Task: estimate the HSE03 result for Cu₂FeI₄ (I-42m).
Answer: atomic volume 33.1 Å³/atom

Task: estimate the BEEF-vdW result for MgLuY (I4mm) (in the unit cell of MgLaY).
Answer: average band velocity magnitude at EF 2.046 10⁵ m/s

Q: What does DFT (PBEsol) give for NbMoRuC (P-6m2)?
A: The E_form is -0.20 eV/atom.

Q: What does sX-LDA give for K₂HOCl (P2₁/m) (+2% axial strain along [001] at fixed cross-section)?
A: The calculated minimum direct energy gap is 4.975 eV.